First-principles data

| Compound | Symmetry | Theory | Compression modulus [GPa] |
|---|---|---|---|
| ordered Hg0.25Zn0.75O | Pmn21 | DFT (r2SCAN) | 134 |